Q: What does r²SCAN+D3(BJ)-ATM give for orthorhombic SrYAuSeTe₂ (Cmcm)?
A: The volume is 28 Å³/atom.

Task: estimate the PET-OMat-S+D3(BJ) (machine-learned potential) result for Zn6SeSTe4 (I222).
Answer: volume 23 Å³/atom

Task: estimate the DFT-r2SCAN result for tetragonal WGe₂ (I4/mmm) (+1% uniaxial strain along [110]) (remark: without LO-TO splitting).
Answer: top optical phonon 272 cm-1

Task: estimate the evGW@r²SCAN result for Ga2AlP2Sb (Cm).
Answer: computed band gap 1.7 eV

Task: estimate the HSEsol result for tetragonal NbAu₄ (I4/m).
Answer: density of states within about 0.2 eV of the Fermi level 0.581 states/eV per atom

Task: estimate the DFT-HSE06 result for monoclinic Sc₆Bi₂SbS₃ (C2/m) (-1.6% uniaxial strain along [010]).
Answer: volume 21 Å³/atom

Task: estimate the r²SCAN+D3(BJ)-ATM result for cubic BeO₂ (Pa3̄) (+2% biaxial strain in the (001) plane) (remark: without LO-TO splitting).
Answer: top optical phonon 957 cm-1

Task: estimate the r²SCAN+D3(BJ) result for rhombohedral PtN₂O₂ (R3̄m) (at 3 GPa).
Answer: lowest optical phonon at the zone centre (negative if imaginary) 85.85 cm⁻¹

Task: estimate the MACE-MPA-0 (machine-learned potential) result for tetragonal YPd₆Si (P4/mmm) (remark: without LO-TO splitting).
Answer: top optical phonon 222 cm-1

Q: What does DFT-PBEsol give for tetragonal TaNbWCu (P4mm)?
A: The volume is 16 Å³/atom.

Task: estimate the DFT-HSE06 result for IrRh2Ga3 (P4/mmm).
Answer: density of states within about 0.2 eV of the Fermi level 0.242 states/eV per atom

Task: estimate the BEEF-vdW result for hexagonal NaBeBi (P6₃/mmc).
Answer: volume 26 Å³/atom

Q: What does DFT-r2SCAN give for cubic BaLaAuGa (F4̄3m)?
A: The volume is 30 Å³/atom.

Q: What does DFT-HSE06 give for tetragonal WCo₃Al₂ (P4/mmm)?
A: The elastic constant C33 is 424.7 GPa, the elastic constant C44 is 189.9 GPa, the Poisson's ratio (Hill average) is 0.215, the longitudinal speed of sound in a polycrystal is 6.904 km/s, the transverse speed of sound in a polycrystal is 4.161 km/s and the elastic Debye temperature is 606.1 K.

Q: What does DFT-PBEsol give for orthorhombic VGa (Cmmm) (remark: doubtful: it relaxed to a cell whose proportions differ from the given one's by over 8%; without LO-TO splitting)?
A: The top optical phonon is 291 cm-1.

Q: What does PET-OMat-S (machine-learned potential) give for rhombohedral PbSnS₂ (R3̄m)?
A: The volume is 26 Å³/atom.